Computed values

Calculations on a Bi-on-Ti substitution in tetragonal TiAg$_{4}$Te$_{4}$ (I$\bar{4}$2m, #121) (1 of 4 replaced) with GAM yield a substitutional energy of 1.6 eV.
Calculations on a Ta-on-Fe substitution in cubic iron monosilicide (FeSi) (Pm$\bar{3}$m, #221) (1 of 16 replaced) with r2SCAN+rVV10 yield a substitutional energy of 3.1 eV.
Calculations on a C-on-N substitution (site 3 of 5) in monoclinic AlGa$_{5}$N$_{5}$As (Cm, #8) (1 of 15 replaced) with SevenNet-l3i5 (machine-learned potential) yield a substitutional energy of 1.3 eV.
Calculations on a P-on-C substitution in hexagonal AlGaTa$_{4}$C$_{2}$ (P$\bar{6}$m2, #187) (1 of 8 replaced) with LDA (remark: doubtful: it includes the strain energy of another functional's geometry) yield a substitutional energy of 2.3 eV.
Calculations on a Br-on-Se substitution (site 2 of 2) in tetragonal Zn$_{4}$SSe$_{3}$ (I$\bar{4}$2m, #121) (1 of 12 replaced) with HSE (remark: doubtful: it includes the strain energy of another functional's geometry) yield a substitutional energy of 2.0 eV.
With MACE-MPA-0 (machine-learned potential), we obtain for Fe substituting for Mn in MnNiCu2 (I4/mmm) (1 in 9) a substitutional energy of 0.5 eV.
Calculations on a B-on-C substitution in monoclinic TaTi$_{3}$C (C2/m, #12) (1 of 6 replaced) with HSE yield a substitutional energy of 1.3 eV.
Calculations on a C-on-As substitution in indium arsenide (InAs) (1 of 16 replaced) with r²SCAN (remark: doubtful) yield a substitutional energy of 3.3 eV.
Calculations on a C-on-P substitution (next to 2 Co, 1 Fe and 1 P) in monoclinic CoFeP$_{4}$ (P2/m, #10) (1 of 16 replaced) with SevenNet-l3i5 (machine-learned potential) yield a substitutional energy of 3.3 eV.
Calculations on Lu substituting for Nb in fergusonite LaNbO4 (C2/c) (1 in 4) with r2SCAN+rVV10 yield a substitutional energy of 3.7 eV.
With r2SCAN+rVV10+SOC, we obtain for a Ge-on-Sb substitution (site 2 of 2) in tetragonal In$_{4}$Sb$_{3}$Se (I$\bar{4}$2m, #121) (1 of 12 replaced) (remark: doubtful: it includes the strain energy of another functional's geometry) a substitutional energy of -0.3 eV.
With LDA, we obtain for a Pb-on-Na substitution in trigonal sodium hexafluorostannate (Na$_{2}$SnF$_{6}$) (P$\bar{3}$1m, #162) (1 of 6 replaced) (remark: doubtful: it includes the strain energy of another functional's geometry) a substitutional energy of 3.6 eV.
With MACE-MPA-0 (machine-learned potential), we obtain for Si substituting for C (site 2 of 2) in Ti8C3N4 (C2/m) (1 in 6) a substitutional energy of 3.4 eV.
With r²SCAN, we obtain for Pt substituting for Pd (site 3 of 3) in HfPd3Te7Se (P3m1) (1 in 9) (remark: doubtful: it includes the strain energy of another functional's geometry) a substitutional energy of -0.3 eV.
With GGA-PBEsol, we obtain for a Hf-on-Pd substitution in Cu3Au-type SnPd$_{3}$ (1 of 24 replaced) (remark: doubtful) a substitutional energy of -0.6 eV.
With GGA-PBEsol, we obtain for Mn substituting for Ni in Ni2AgSn4 (R-3m) (1 in 8) a substitutional energy of 1.2 eV.
Calculations on a Cl-on-Se substitution (next to 6 Sn) in trigonal Sn$_{2}$SrSe$_{3}$ (P$\bar{3}$m1, #164) (1 of 12 replaced) with optPBE-vdW yield a substitutional energy of 0.0 eV.
With GGA-PBEsol, we obtain for an Au-on-Co substitution in orthorhombic CoFe$_{7}$ (Pmmm, #47) (1 of 4 replaced) a substitutional energy of 1.2 eV.
With GGA-PBEsol, we obtain for Sn substituting for Sb in YbCuSb (Cmc21) (1 in 8) (remark: doubtful) a substitutional energy of 0.3 eV.
With r2SCAN+rVV10, we obtain for a Sb-on-Te substitution in orthorhombic Mo$_{3}$WSe$_{6}$Te$_{2}$ (Pmm2, #25) (1 of 4 replaced) (remark: doubtful: it includes the strain energy of another functional's geometry) a substitutional energy of 1.3 eV.
With GGA-PBEsol, we obtain for a Hf-on-Sc substitution in orthorhombic AlIn$_{2}$ScN$_{4}$ (Amm2, #38) (1 of 4 replaced) a substitutional energy of 0.5 eV.
Calculations on Au substituting for Ag in Ti3Ag (P4/nmm) (1 in 8) with GGA-PBEsol yield a substitutional energy of -0.6 eV.
With r2SCAN+rVV10, we obtain for a Ge-on-Al substitution in cubic aluminum fluoride (AlF$_{3}$) (Pm$\bar{3}$m, #221) (1 of 16 replaced) a substitutional energy of 8.0 eV.
Calculations on a Cd-on-Ta substitution in orthorhombic Pd$_{2}$Ta (Immm, #71) (1 of 9 replaced) with GGA-PBEsol yield a substitutional energy of 1.1 eV.
Calculations on a Sb-on-Se substitution in cubic sodium tetraselenophosphate (I$\bar{4}$3m, #217) (1 of 16 replaced) with GGA-PBEsol yield a substitutional energy of 2.1 eV.
Calculations on C substituting for Ge (site 2 of 3) in Sn2Ge3Si7 (Pm) (1 in 6) with GGA-PBEsol yield a substitutional energy of 1.8 eV.
With GGA-PBEsol, we obtain for P substituting for O (site 4 of 4) in Zn3Ta2O8 (C2/c) (1 in 16) a substitutional energy of 5.4 eV.
With r²SCAN, we obtain for a Hf-on-Al substitution in cubic triiron aluminide (Fe$_{3}$Al) (Fm$\bar{3}$m, #225) (1 of 8 replaced) a substitutional energy of 0.6 eV.
Calculations on a C-on-N substitution in monoclinic Ga$_{6}$NP$_{2}$As$_{3}$ (Pm, #6) (1 of 4 replaced) with SevenNet-0+D3(BJ) (machine-learned potential) yield a substitutional energy of 1.6 eV.
Calculations on a Fe-on-Hg substitution in wurtz-stannite HgCu$_{2}$SiSe$_{4}$ (1 of 4 replaced) with PET-OMat-S+D3(BJ) (machine-learned potential) yield a substitutional energy of 0.4 eV.
Calculations on Ta substituting for Zr (6-fold site) in Sc2Zr3C4 (C2/m) (1 in 9) with AM05 (remark: doubtful: it includes the strain energy of another functional's geometry) yield a substitutional energy of -0.2 eV.
Calculations on a Ba-on-Sr substitution in orthorhombic Pd$_{4}$Sr$_{2}$GeAs$_{3}$ (C222, #21) (1 of 6 replaced) with PET-OMat-S (machine-learned potential) yield a substitutional energy of 0.1 eV.